Computed values

With r²SCAN molecular dynamics, we obtain for the recoil ejection of Si from the surface of HF-modified H-Si(111) (originally one H on each top Si, 1.7 HF/nm² added) (kick along the outward normal to the Si atom and not to its ligands, which has 1 Si-Si, 2 Si-F and 1 Si-H bonds to the surface or its ligands and lies 0.65 Å below the highest atom, 1.15 nm² cell at 0 K, one trajectory after a recoil of 5.19 eV, the departing fragment being the kicked atoms with any ligands that hung on them, less any that have broken away) (remark: may be off, as the trajectory didn't conserve energy well) a maximum restoring force on the departing fragment of 1.70 eV/Å and a height of the departing fragment above its starting position at the greatest restoring force of 0.25 Å.